Simulation summary

Tl6Ni in P4/mmm
functional: DFT-LDA
computed energy gap: 0.00 eV